{"compound": "Na5(HPO4)(PO4)", "space_group": "Pmn21", "method": "r2SCAN, for one domain at 0 K", "abs(d33) [pC/N]": 53.3}
{"compound": "LiNbO3-type ZnTiO₃", "space_group": "R3c, rhombohedral", "method": "r2SCAN, for one domain at 0 K", "abs(d33) [pC/N]": 10.9}
{"compound": "K₂S₃", "space_group": "Cmc2₁, orthorhombic", "method": "r2SCAN+rVV10, for one domain at 0 K", "abs(d33) [pC/N]": 0.2}
{"compound": "TiPN₃", "space_group": "Amm2, orthorhombic", "method": "r2SCAN, for one domain at 0 K", "abs(d33) [pC/N]": 4.8}
{"compound": "RbK2TbCl6", "space_group": "R3", "method": "r2SCAN, for one domain at 0 K", "abs(d33) [pC/N]": 28.0}
{"compound": "HoCuSnCl6", "space_group": "R3", "method": "PBEsol, for one domain at 0 K", "abs(d33) [pC/N]": 31.2}
{"compound": "rock-salt BaO", "method": "a symmetry test for piezoelectricity", "abs(d33) [pC/N]": 0.0, "maximum electromechanical coupling coefficient k_t² [%]": 0.0, "maximum longitudinal piezoelectric coefficient d33 [pC/N]": 0.0, "maximum longitudinal piezoelectric stress coefficient [C/m²]": 0.00, "maximum e31,f [C/m²]": 0.00, "g33,max [mV m/N]": 0}
{"compound": "CsNbMoO6", "space_group": "P41", "method": "r2SCAN, for one domain at 0 K", "abs(d33) [pC/N]": 30.1}
{"compound": "Li₂SrSiS₄", "space_group": "I4̄2m, tetragonal", "method": "r2SCAN, for one domain at 0 K", "abs(d33) [pC/N]": 0.0}
{"compound": "Li3AsSe4", "space_group": "I-42m", "method": "r2SCAN, for one domain at 0 K", "abs(d33) [pC/N]": 0.0}
{"compound": "chalcopyrite LiInTe₂", "space_group": "I4̄2d, tetragonal", "method": "r2SCAN, for one domain at 0 K", "abs(d33) [pC/N]": 0.0}
{"compound": "ZnBeCl4", "space_group": "I-4", "method": "r2SCAN, for one domain at 0 K", "abs(d33) [pC/N]": 0.0}
{"compound": "SrAcAlO₄", "space_group": "Cmcm, orthorhombic", "method": "a symmetry test for piezoelectricity", "abs(d33) [pC/N]": 0.0, "maximum electromechanical coupling coefficient k_t² [%]": 0.0, "maximum longitudinal piezoelectric coefficient d33 [pC/N]": 0.0, "maximum longitudinal piezoelectric stress coefficient [C/m²]": 0.00, "maximum e31,f [C/m²]": 0.00, "g33,max [mV m/N]": 0}
{"compound": "Cs₂TeSe₂", "space_group": "Cmc2₁, orthorhombic", "method": "r2SCAN+rVV10, for one domain at 0 K", "abs(d33) [pC/N]": 12.3}
{"compound": "zinc-blende LiF", "space_group": "F4̄3m, cubic", "method": "r2SCAN+rVV10, for one domain at 0 K", "abs(d33) [pC/N]": 0.0}
{"compound": "CsNbWO₆", "space_group": "Ima2, orthorhombic", "method": "r2SCAN, for one domain at 0 K", "abs(d33) [pC/N]": 28.9}
{"compound": "InGaN2", "space_group": "Pna21", "method": "LDA, for one domain at 0 K", "abs(d33) [pC/N]": 5.2}
{"compound": "wurtzite MgS", "method": "r2SCAN+rVV10, for one domain at 0 K", "abs(d33) [pC/N]": 13.7}
{"compound": "NaCaLaN₂", "space_group": "P3m1, trigonal", "method": "r2SCAN+rVV10, for one domain at 0 K", "abs(d33) [pC/N]": 13.6}
{"compound": "Y3GaS6", "space_group": "Cmc21", "method": "r2SCAN, for one domain at 0 K", "abs(d33) [pC/N]": 1.4}
{"compound": "CaAl₂S₄", "space_group": "I4̄, tetragonal", "method": "r2SCAN, for one domain at 0 K", "abs(d33) [pC/N]": 0.0}
{"compound": "NaHoTi₂O₆", "space_group": "P2₁/m, monoclinic", "method": "a symmetry test for piezoelectricity", "abs(d33) [pC/N]": 0.0, "maximum electromechanical coupling coefficient k_t² [%]": 0.0, "maximum longitudinal piezoelectric coefficient d33 [pC/N]": 0.0, "maximum longitudinal piezoelectric stress coefficient [C/m²]": 0.00, "maximum e31,f [C/m²]": 0.00, "g33,max [mV m/N]": 0}
{"compound": "CaNH", "space_group": "R3m, rhombohedral", "method": "PBEsol, for one domain at 0 K", "abs(d33) [pC/N]": 6.7}
{"compound": "InPS4", "space_group": "Pc", "method": "r2SCAN+rVV10, for one domain at 0 K", "abs(d33) [pC/N]": 3.6}